{"compound": "ScCo4Zn", "space_group": "F-43m", "method": "LDA", "mean density of states in a window of roughly ±0.2 eV centred on EF [states/eV per atom]": 1.420, "electron spin polarization in an energy window around EF [%]": -62.51, "highest spin magnetic moment among all atomic sites [Bohr magnetons]": 1.103}
{"compound": "gallium(II) sulfide", "space_group": "R3m", "system": "biaxial ε∥ = -1.5%, (0001) plane", "method": "PET-OMat-S+D3(BJ) (machine-learned potential)", "strain energy per atom [meV per atom]": 4.245, "⟨σ∥⟩ (tension positive) [GPa]": -2.169}
{"compound": "Ag4Zn2SnGeS8", "space_group": "P1", "method": "PET-OMat-S (machine-learned potential)", "Hill-averaged shear modulus GH [GPa]": 18.49, "VRH-averaged elastic modulus E [GPa]": 49.89, "ω_max(Γ) of the simulation cell [cm-1]": 349.3, "energy relative to the composition-weighted average of Ag2ZnSnS4 and Ag2ZnGeS4 in their Pc forms [meV per atom]": 2.222, "VRH Poisson's ratio": 0.349, "longitudinal sound velocity vl (polycrystalline) [km/s]": 4.171}
{"compound": "zinc metatitanate", "space_group": "Cmc2_1", "measured": "ZnTiO3 (R-3): band gap = 3.06 eV", "method": "HSE06", "calculated band gap [eV]": 4.06}
{"compound": "TaNbMoSi6", "space_group": "P2", "method": "r²SCAN", "average volume per atom [Å3/atom]": 14.1}
{"compound": "Ti3Se5Te", "space_group": "P3m1", "method": "rVV10", "remark": "without LO-TO splitting", "highest optical phonon frequency at Γ [cm-1]": 296}
{"compound": "pyrite-type NiS2", "space_group": "Pa-3", "measured": "band gap = 0.3 eV (pyrite)", "method": "PBEsol+DMFT", "calculated band gap [eV]": 0.00}
{"compound": "K2MgGeSe4", "space_group": "I-42m", "method": "GGA-PBEsol", "bulk modulus B0 [GPa]": 24}
{"compound": "ZrNbMoPd", "space_group": "F-43m", "method": "LDA", "mean density of states in a window of roughly ±0.2 eV centred on EF [states/eV per atom]": 0.784, "average band velocity magnitude at EF [10⁵ m/s]": 3.769}
{"compound": "Au4Ag2ZnCd", "space_group": "I4/mmm", "method": "HSE06", "remark": "without LO-TO splitting", "highest optical phonon frequency at Γ [cm-1]": 154}
{"compound": "K3In2I5", "space_group": "I4/mmm", "method": "PET-OMat-S (machine-learned potential)", "remark": "without LO-TO splitting", "highest optical phonon frequency at Γ [cm-1]": 108}
{"compound": "BaIn2P2", "space_group": "R-3m", "method": "GGA-PBEsol", "Hill-averaged shear modulus GH [GPa]": 32.71, "VRH-averaged elastic modulus E [GPa]": 81.40, "elastic stiffness c11 [GPa]": 101.7, "elastic stiffness c12 [GPa]": 23.70, "elastic stiffness c13 [GPa]": 31.75, "elastic stiffness c33 [GPa]": 99.64}
{"compound": "Li4OBr2", "space_group": "I4/mmm", "system": "+2.25% uniaxial strain along [110]", "method": "PET-MAD-S 1.6 (machine-learned potential)", "average volume per atom [Å3/atom]": 15.2}
{"compound": "Cs2AuAs", "space_group": "Cmcm", "method": "r²SCAN", "maximum first-shell bond length around arsenic [angstrom]": 2.502}
{"compound": "Li2LuO6Cl", "space_group": "R-3", "system": "under an applied pressure of 8 GPa", "method": "r²SCAN", "min. optical phonon freq. at Γ (imag. as negative) [cm-1]": 152.9, "average high-frequency dielectric constant": 3.854, "direction-averaged n(0)": 1.963, "birefringence (ne − no)": 0.066}
{"compound": "RhCu2Al", "space_group": "P4/mmm", "method": "HSEsol", "calculated band gap [eV]": 0.00}
{"compound": "mercury tungstate", "space_group": "I4_1/a", "method": "r2SCAN+rVV10", "CBM effective mass [m0]": 0.57}
{"compound": "Ti3MoRh2", "space_group": "P4/mmm", "method": "r²SCAN", "volumetric mass density [g cm⁻³]": 8.197, "nearest-neighbor distance averaged over all atoms [angstrom]": 2.664, "lattice parameter a [angstrom]": 3.118, "unit-cell edge length c [angstrom]": 9.281, "mean Rh-site bond distance (CN = 14) [angstrom]": 2.873}
{"compound": "Li2CuPS4", "space_group": "I-4", "method": "HSEsol", "hole effective mass (harmonic mean over directions) [m0]": 1.056, "Hill-averaged shear modulus GH [GPa]": 20.79, "VRH-averaged elastic modulus E [GPa]": 54.62, "elastic stiffness c11 [GPa]": 70.33, "elastic stiffness c12 [GPa]": 32.69, "elastic stiffness c13 [GPa]": 42.60}
{"compound": "CuMg3Zn2", "space_group": "Amm2", "system": "on the lattice of AgMg3Zn2", "method": "PET-OMat-S (machine-learned potential)", "remark": "without LO-TO splitting", "highest optical phonon frequency at Γ [cm-1]": 277}
{"compound": "ZrNbRuC", "space_group": "P63mc", "method": "r²SCAN", "electron-phonon resistivity at 300 K [μΩ cm]": 67.4}
{"compound": "Zn4S2SeTe", "space_group": "R3m", "method": "r²SCAN", "CBM effective mass [m0]": 0.16}
{"compound": "PNSe", "space_group": "P3_2", "method": "SevenNet-l3i5 (machine-learned potential)", "elastic stiffness c44 [GPa]": 18.31, "VRH Poisson's ratio": 0.293, "longitudinal sound velocity vl (polycrystalline) [km/s]": 4.062, "polycrystalline shear wave velocity [km/s]": 2.199, "Debye temperature from elastic wave velocities [K]": 273.1}
{"compound": "Na3BiSb2Te6", "space_group": "C2/m", "method": "HSE06", "remark": "doubtful: it includes the strain energy of another functional's geometry", "energy relative to the composition-weighted average of NaBiTe2 and NaSbTe2 in their R-3m forms [meV per atom]": 0.563}